Calculated properties

BaSr4Sc [Amm2] was studied in optB88-vdW, where its heat of formation equals 0.21 eV per atom.

Mn6NiAs2 [P-62m, No. 189] was studied in HSE06 (remark: doubtful), where its heat of formation equals -0.25 eV per atom.